formula & case & theory & remark & result \\
\hline
SiOCH, modeled as methylated amorphous SiO2 with 2.8 Si-CH3 and 1.4 OH per nm² & reaction O-H* + SiH3(NiPr2) → O-SiH3* + HNiPr2 (SiH3(NiPr2) = (diisopropylamino)silane), 1.45 nm² surface unit cell & r2SCAN+rVV10 & this method missed its lab check on barriers; one patch of a glass that a learned potential made; the slab may have a lower form & ΔE‡ (from the adsorbed state) 0.34 eV; ΔE‡ relative to the separated reactants -0.43 eV \\
otherwise clean Si(001)-2×1 under +3.0% in-plane strain & reaction Cl* + H* → HCl(g) (recombinative desorption) at neighbouring atoms of two dimers in one row (Si-Cl and Si-H), surface cell area 2.51 nm² & HSE06-D3(BJ)//r2SCAN+rVV10 & r2SCAN+rVV10 missed its lab check on barriers; a bare dimer is flat rather than buckled in some state; a lower path may exist; on this stretched face a flat dimer may be lower; the saddle may be that of another motion & energy barrier 2.42 eV; E_a,rev (from adsorbed products) 0.03 eV; energetic span δE, max(E_j − E_i) with state j after state i, desorption included 2.81 eV \\
β-Si3N4(0001) with 6.0 NH2 and 6.0 NH per nm² & etch step (*N)2(*NH)SiF + H2O(g) → (*N)2SiF(OH)···*NH2 (H2O adding across the Si-N back bond (to *NH); biaxially strained by -4%), 1.38 nm² cell & HSE06-D3(BJ)//r2SCAN+rVV10 with a ωB97M-V cluster correction & r2SCAN+rVV10 missed its lab check on barriers & intrinsic activation barrier (referenced to the adsorbed reactants) 2.04 eV; saddle-point energy relative to the separated-reactant asymptote 1.62 eV; ΔE‡_rev 0.86 eV \\
H-passivated Si0.5Ge0.5(001)-2×1, except at the reaction site & reaction Cl* + H* → HCl(g) (recombinative desorption) at the two atoms of one dimer (Si-Cl and Si-H), surface cell area 2.46 nm² & HSE06-D3(BJ)//r2SCAN+rVV10 & r2SCAN+rVV10 missed its lab check on barriers; no saddle was found; one random arrangement of the alloy & energy barrier 2.96 eV \\